First-principles data

Calculations on diffusion of interstitial Zn in hexagonal hafnium diboride (HfB2) [P6/mmm] with r2SCAN meta-GGA yield a μ(Zn) in the lowest-energy state of 0 μ_B, a relaxation volume in the lowest-energy state of 22.8 Å3 and a shortest Zn-B distance in the lowest-energy state of 2.00 Å.